At the r2SCAN level, a Pb_{Ga} center in GaHf₅ in No. 65 (1 in 6) shows a cell parameter a of 4.349 Å, a b of 13.52 Å, a unit-cell parameter c of 4.289 Å, an average distance from the dopant site to its 12 nearest neighbors of 3.152 Å and a change in average atomic volume of 1.332 %.
At the PBEsol level, InCuPd₂Sc₄ in No. 166 shows an electronic density of states near the Fermi level (within about 0.2 eV) of 0.635 states/eV per atom, a Hill-averaged shear modulus GH of 36.68 GPa, an E_Hill of 98.49 GPa, a second-order elastic constant C11 of 157.2 GPa, a second-order elastic constant C12 of 87.65 GPa and a second-order elastic constant C13 of 69.51 GPa.